Simulation summary

We ran RPBE on rescaled r²SCAN geometries on a free-standing 0.8 nm diameter [110] nanowire of cubic AlPt (P213) (24-atom Al12Pt12 repeat unit, axial transport at 300 K) (remark: not checked against measurements) and found that its ballistic conductance (Fermi level shifted by -0.2 eV) is 3.27 G₀, its ballistic conductance (Fermi level shifted by -0.1 eV) is 2.41 G₀, its ballistic conductance (Fermi level shifted by +0.1 eV) is 2.26 G₀ and its ballistic conductance (Fermi level shifted by +0.2 eV) is 2.68 G₀. When a free-standing 1.98 nm diameter [110] nanowire of cubic Al (aluminum) (Fm-3m) (55 atoms/cell, 300 K, I ∥ wire axis) is calculated with RPBE on rescaled r²SCAN geometries (remark: not checked against measurements), the ballistic conductance (Fermi level shifted by -0.2 eV) is 34.5 G₀, the ballistic conductance (Fermi level shifted by -0.1 eV) is 38.5 G₀, the ballistic conductance (Fermi level shifted by +0.1 eV) is 36.2 G₀ and the ballistic conductance (Fermi level shifted by +0.2 eV) is 42.1 G₀. We ran PBEsol + non-self-consistent spin-orbit coupling on rescaled r²SCAN geometries on a free-standing 0.86 nm diameter [110] nanowire of cubic RhSi (rhodium silicide) (P213) (30-atom Rh15Si15 repeat unit, axial transport at 300 K) (remark: not checked against measurements; functionals differ widely on its moments; the k-mesh may miscount a channel) and found that its ballistic conductance is 1.47 G₀, its ballistic conductance per cross-sectional area is 0.197 ×10¹⁵ S/m², its ratio to the bulk's ballistic conductance per area is 1.99 and its ratio to the bulk's conductivity (at the same constant relaxation time) is 0.853. When a free-standing 0.63 nm diameter [110] nanowire of cubic NiSi2 (nickel disilicide) (Fm-3m) (9-atom Ni3Si6 repeat unit, axial transport at 300 K) is calculated with PBEsol on rescaled r²SCAN geometries (remark: not checked against measurements), the ballistic conductance is 4.71 G₀, the ballistic conductance per cross-sectional area is 1.18 ×10¹⁵ S/m², the ratio to the bulk's ballistic conductance per area is 2.03 and the ratio to the bulk's conductivity (at the same constant relaxation time) is 2.52. When a free-standing 0.59 nm diameter [001] nanowire of orthorhombic IrSi (iridium monosilicide) (Pnma) (12-atom Ir6Si6 repeat unit, axial transport at 300 K) is calculated with DFT (r2SCAN) (remark: not checked against measurements; partly reconstructed from the ideal cut; magnetic here, unlike the bulk, perhaps spuriously; its moments gain little, and may vanish with more k-points), the ballistic conductance (Fermi level shifted by -0.2 eV) is 2.39 G₀, the ballistic conductance (Fermi level shifted by -0.1 eV) is 2.48 G₀, the ballistic conductance (Fermi level shifted by +0.1 eV) is 1.99 G₀ and the ballistic conductance (Fermi level shifted by +0.2 eV) is 1.75 G₀. When a free-standing 0.98 nm diameter [110] nanowire of RhAl (Pm-3m) (24 atoms per repeat, as Al12Rh12, 300 K, current along the wire) is calculated with PBEsol on rescaled r²SCAN geometries (remark: not checked against measurements), the ballistic conductance (Fermi level shifted by -0.2 eV) is 5.41 G₀, the ballistic conductance (Fermi level shifted by -0.1 eV) is 6.72 G₀, the ballistic conductance (Fermi level shifted by +0.1 eV) is 5.63 G₀ and the ballistic conductance (Fermi level shifted by +0.2 eV) is 7.59 G₀. When a free-standing 1.03 nm diameter [001] nanowire of tetragonal WSi2 (tungsten disilicide) (I4/mmm) (48-atom W16Si32 repeat unit, axial transport at 300 K) is calculated with PBEsol + non-self-consistent spin-orbit coupling on rescaled r²SCAN geometries (remark: not checked against measurements), the ballistic conductance (Fermi level shifted by -0.2 eV) is 8.93 G₀, the ballistic conductance (Fermi level shifted by -0.1 eV) is 7.00 G₀, the ballistic conductance (Fermi level shifted by +0.1 eV) is 5.56 G₀ and the ballistic conductance (Fermi level shifted by +0.2 eV) is 5.39 G₀. When a free-standing 0.94 nm diameter [111] nanowire of Mo (Im-3m) (12 atoms per repeat, 300 K, current along the wire) is calculated with DFT (r2SCAN) (remark: not checked against measurements; magnetic here, unlike the bulk, perhaps spuriously; functionals differ widely on its moments; another spin state competes; the k-mesh may miscount a channel), the ballistic conductance (Fermi level shifted by -0.2 eV) is 10.8 G₀, the ballistic conductance (Fermi level shifted by -0.1 eV) is 11.1 G₀, the ballistic conductance (Fermi level shifted by +0.1 eV) is 10.8 G₀ and the ballistic conductance (Fermi level shifted by +0.2 eV) is 13.8 G₀. We ran PBEsol + non-self-consistent spin-orbit coupling on a free-standing 1.72 nm diameter [110] nanowire of cubic Pt (platinum) (Fm-3m) (43 atoms/cell, 300 K, I ∥ wire axis) (remark: not checked against measurements; the k-mesh may miscount a channel) and found that its ballistic conductance is 36.9 G₀, its ballistic conductance per cross-sectional area is 1.23 ×10¹⁵ S/m², its ratio to the bulk's ballistic conductance per area is 0.695 and its ratio to the bulk's conductivity (at the same constant relaxation time) is 0.438. We ran DFT (r2SCAN) on a free-standing 0.66 nm diameter [110] nanowire of tetragonal NbP (niobium phosphide) (I41md) (10-atom Nb5P5 repeat unit, axial transport at 300 K) (remark: not checked against measurements; partly reconstructed from the ideal cut) and found that its ballistic conductance is 3.50 G₀, its ballistic conductance per cross-sectional area is 0.798 ×10¹⁵ S/m², its ratio to the bulk's ballistic conductance per area is 12.1 and its ratio to the bulk's conductivity (at the same constant relaxation time) is 13.4. We ran RPBE on rescaled r²SCAN geometries on a free-standing 1.58 nm diameter [2-1-10] nanowire of hexagonal MoP (molybdenum phosphide) (P-6m2) (44-atom Mo22P22 repeat unit, axial transport at 300 K) (remark: not checked against measurements; functionals differ widely on its moments; the k-mesh may miscount a channel) and found that its ballistic conductance (Fermi level shifted by -0.2 eV) is 9.73 G₀, its ballistic conductance (Fermi level shifted by -0.1 eV) is 10.1 G₀, its ballistic conductance (Fermi level shifted by +0.1 eV) is 11.5 G₀ and its ballistic conductance (Fermi level shifted by +0.2 eV) is 10.2 G₀. We ran RPBE on rescaled r²SCAN geometries on a free-standing 1.19 nm diameter [100] nanowire of cubic TiN (titanium nitride) (Fm-3m) (50-atom Ti25N25 repeat unit, axial transport at 300 K) (remark: not checked against measurements) and found that its ballistic conductance is 16.6 G₀, its ballistic conductance per cross-sectional area is 1.13 ×10¹⁵ S/m², its ratio to the bulk's ballistic conductance per area is 1.03 and its ratio to the bulk's conductivity (at the same constant relaxation time) is 0.862. When a free-standing 1.65 nm diameter [111] nanowire of cubic W (tungsten) (Im-3m) (37 atoms/cell, 300 K, I ∥ wire axis) is calculated with RPBE on rescaled r²SCAN geometries (remark: not checked against measurements), the ballistic conductance is 28.7 G₀, the ballistic conductance per cross-sectional area is 1.02 ×10¹⁵ S/m², the ratio to the bulk's ballistic conductance per area is 1.18 and the ratio to the bulk's conductivity (at the same constant relaxation time) is 0.788. We ran PBEsol + non-self-consistent spin-orbit coupling on rescaled r²SCAN geometries on a free-standing 0.55 nm diameter [110] nanowire of cubic Au (gold) (Fm-3m) (4 atoms/cell, 300 K, I ∥ wire axis) (remark: not checked against measurements) and found that its ballistic conductance (Fermi level shifted by -0.2 eV) is 2.96 G₀, its ballistic conductance (Fermi level shifted by -0.1 eV) is 3.00 G₀, its ballistic conductance (Fermi level shifted by +0.1 eV) is 3.00 G₀ and its ballistic conductance (Fermi level shifted by +0.2 eV) is 3.03 G₀. We ran DFT (r2SCAN) on a free-standing 1.71 nm diameter [100] nanowire of NiAl (Pm-3m) (56 atoms per repeat, as Al28Ni28, 300 K, current along the wire) (remark: not checked against measurements) and found that its ballistic conductance is 24.1 G₀, its ballistic conductance per cross-sectional area is 0.815 ×10¹⁵ S/m², its ratio to the bulk's ballistic conductance per area is 0.825 and its ratio to the bulk's conductivity (at the same constant relaxation time) is 0.465. We ran DFT (r2SCAN) on a free-standing 1.51 nm diameter [110] nanowire of cubic Ag (silver) (Fm-3m) (30 atoms/cell, 300 K, I ∥ wire axis) (remark: not checked against measurements) and found that its ballistic conductance (Fermi level shifted by -0.2 eV) is 21.5 G₀, its ballistic conductance (Fermi level shifted by -0.1 eV) is 22.8 G₀, its ballistic conductance (Fermi level shifted by +0.1 eV) is 22.0 G₀ and its ballistic conductance (Fermi level shifted by +0.2 eV) is 21.3 G₀. When a free-standing 1.69 nm diameter [110] nanowire of cubic Ir (iridium) (Fm-3m) (43 atoms/cell, 300 K, I ∥ wire axis) is calculated with PBEsol + non-self-consistent spin-orbit coupling on rescaled r²SCAN geometries (remark: not checked against measurements; the k-mesh may miscount a channel), the ballistic conductance (Fermi level shifted by -0.2 eV) is 38.4 G₀, the ballistic conductance (Fermi level shifted by -0.1 eV) is 38.4 G₀, the ballistic conductance (Fermi level shifted by +0.1 eV) is 37.2 G₀ and the ballistic conductance (Fermi level shifted by +0.2 eV) is 36.4 G₀.